DFT results

With LDA, we obtain for Sn2CGe [R3m] (remark: without LO-TO splitting) a highest phonon wavenumber at q = 0 (without LO–TO splitting) of 542 cm⁻¹.

Calculations on rhombohedral ordered In0.4Ga0.6P0.2As0.8 [#160] with GGA-PBEsol (remark: without LO-TO splitting) yield a highest phonon wavenumber at q = 0 (without LO–TO splitting) of 350 cm⁻¹.

With MEAM (force field), we obtain for L10 NiPd [P4/mmm] (remark: without LO-TO splitting) a highest phonon wavenumber at q = 0 (without LO–TO splitting) of 244 cm⁻¹.

With MEAM (force field), we obtain for CoAl2 [P-3m1] (remark: doubtful: it relaxed to a cell whose proportions differ from the given one's by over 8%; without LO-TO splitting) a highest phonon wavenumber at q = 0 (without LO–TO splitting) of 375 cm⁻¹.

Calculations on TiMo2 [P21/m] with PET-OMat-S (machine-learned potential) (remark: without LO-TO splitting) yield a highest phonon wavenumber at q = 0 (without LO–TO splitting) of 236 cm⁻¹.

With GGA-PBEsol, we obtain for trigonal AlGaNP [#156] (remark: without LO-TO splitting) a highest phonon wavenumber at q = 0 (without LO–TO splitting) of 664 cm⁻¹.

With PET-MAD-S 1.6 (machine-learned potential), we obtain for Ti2TaWN2 [P4mm] (remark: without LO-TO splitting) a highest phonon wavenumber at q = 0 (without LO–TO splitting) of 556 cm⁻¹.

With GGA-PBE, we obtain for trigonal VTaC [#156] (remark: without LO-TO splitting) a highest phonon wavenumber at q = 0 (without LO–TO splitting) of 646 cm⁻¹.

With PET-OMAD-S (machine-learned potential), we obtain for monoclinic ordered ReSi0.5Ge0.5 [#4] (remark: without LO-TO splitting) a highest phonon wavenumber at q = 0 (without LO–TO splitting) of 440 cm⁻¹.

Calculations on tetragonal ordered SrHf0.5Ti0.5O3 [#87] with LDA (remark: without LO-TO splitting) yield a highest phonon wavenumber at q = 0 (without LO–TO splitting) of 842 cm⁻¹.

Calculations on monoclinic Al5Ni [#10] with GGA-PBEsol (remark: without LO-TO splitting) yield a highest phonon wavenumber at q = 0 (without LO–TO splitting) of 393 cm⁻¹.

Calculations on monoclinic ordered Sc0.5In0.5N [#12] with PET-MAD-S 1.6+D3(BJ) (machine-learned potential) (remark: without LO-TO splitting) yield a highest phonon wavenumber at q = 0 (without LO–TO splitting) of 617 cm⁻¹.

Calculations on rhombohedral potassium lutetium tetrafluoride [#166] with GGA-PBE (remark: doubtful; without LO-TO splitting) yield a highest phonon wavenumber at q = 0 (without LO–TO splitting) of 451 cm⁻¹.

Calculations on orthorhombic Mo2WTa2 [#69] with PET-OMat-S (machine-learned potential) (remark: without LO-TO splitting) yield a highest phonon wavenumber at q = 0 (without LO–TO splitting) of 231 cm⁻¹.

Calculations on YCuCoP2 [I-4m2] with MACE-MPA-0 (machine-learned potential) (remark: without LO-TO splitting) yield a highest phonon wavenumber at q = 0 (without LO–TO splitting) of 287 cm⁻¹.

Calculations on trigonal Al2GaNi2 [#156] with GGA-PBEsol (remark: without LO-TO splitting) yield a highest phonon wavenumber at q = 0 (without LO–TO splitting) of 369 cm⁻¹.